Simulation summary

Compound  Space group  Case  Method  Remark  Result
rhombohedral NiMgO3  R-3, #148  -  PBEsol  -  hole mass (harmonic mean over directions) 4.423 m_e; shear modulus (Hill average) 90.25 GPa; Young's modulus (Hill average) 231.7 GPa; elastic constant C11 317.8 GPa; elastic constant C12 136.5 GPa
tetragonal Au5ScY4  P4/mmm, #123  -  r2SCAN+SOC  -  density of states within about 0.2 eV of the Fermi level 0.530 states/eV per atom
AuCu2SbS4  I-42m  Cd substituting for Au, 1 in 4  HSE06  -  calculated widest gap near the Fermi level 0.811 eV; calculated gap between filled and empty levels 0.000 eV
Co2AlGe  P4/mmm  neutral Ge vacancy, 32-atom cell, from the pure elements  PBEsol  -  defect formation energy 1.5 eV
(1 0 0)-oriented tetragonal NiRb2Cl5 surface  I4mm, #107  17.6 Å film  vdW-DF2  -  ionization energy 6.7 eV
cubic Mo2VNb  Fm-3m, #225  -  PET-MAD-S 1.6 (machine-learned potential)  -  shear modulus (Hill average) 55.36 GPa; Young's modulus (Hill average) 148.7 GPa; elastic constant C11 259.9 GPa; elastic constant C12 106.2 GPa; elastic constant C44 44.34 GPa; Poisson's ratio (Hill average) 0.343
tetragonal NiZrHf2  P4/mmm, #123  -  r2SCAN+rVV10  -  density of states within about 0.2 eV of the Fermi level 0.846 states/eV per atom; mean Fermi velocity 3.179 10⁵ m/s
Cu2Ga2S3Te  C2  -  DSH  -  calculated widest gap near the Fermi level 2.225 eV; calculated gap between filled and empty levels 2.225 eV
(0 1 0)-oriented monoclinic Ca5As4P4 surface  C2/m, #12  12.1 Å film  LDA  -  ionization energy 3.9 eV
rhombohedral SnRaF6  R-3, #148  -  r2SCAN  -  calculated band gap 6.1 eV
α-cristobalite SiO2  -  substitutional Nb on the Si site, 6.25% Nb  HSE06  -  net spin moment of the cell 1 μB; largest spin moment on one atom 0.518 μB
CrRaS2  -  (001) slab, about 9 Å thick (on the ordered crystal's own axes)  HSE06  doubtful  calculated band gap 0.8 eV
monoclinic MoWO6  Pm, #6  -  SG4  doubtful  mean electron mass 0.78 m_e
trigonal Ga5In3Se4S4  P3m1, #156  substitutional As on the Se site (site 2 of 4), 1 in 12  rVV10  doubtful  net spin moment of the cell 0.122 μB; largest spin moment on one atom 0.045 μB
InCo2Hf2  -  (100) slab, about 7 Å thick (on the ordered crystal's own axes), with Ni for the outermost Co  r2SCAN  -  density of states within about 0.2 eV of the Fermi level 0.796 states/eV per atom
(1 1 0)-oriented monoclinic GaZnFe4 surface  C2/m, #12  7.0 Å film  HISS  doubtful: it includes the strain energy of another functional's geometry  surface energy 1.1 J/m2
rhombohedral Ta5TiGe3  R3, #146  -  r2SCAN  -  energy of formation 0.0 eV/atom
(1 1 0)-oriented cubic AgAuMg2 surface  Fm-3m, #225  11.5 Å film  PBEsol  -  density of states within about 0.2 eV of the Fermi level 0.364 states/eV per atom
orthorhombic Zn10YCa  Pmmm, #47  neutral interstitial Ca, 24-atom cell  vdW-DF3-opt1  -  density of states within about 0.4 eV of the Fermi level 0.289 states/eV per atom
YSc5N6  P4/mmm  neutral Y-on-Sc antisite (site 3 of 3), 48-atom cell  vdW-DF3-opt1  -  calculated gap between filled and empty levels 0.000 eV
Fe2NiAs  I4/mmm  -  PBEsol  -  net moment 1.3 μB/atom
W2C  Pbcn  P substituting for C, 1 in 8  SCAN+rVV10  -  density of states within about 0.4 eV of the Fermi level 0.486 states/eV per atom
monoclinic Zn5Mg2O7  C2/m, #12  substitutional Cd on the Zn site (site 1 of 3), 1 in 15  PET-OMat-S+D3(BJ) (machine-learned potential)  -  substitution energy 1.0 eV
(0 1 0)-oriented orthorhombic PdSr2O3 surface  Immm, #71  8.0 Å film  r2SCAN  -  ionization energy 3.4 eV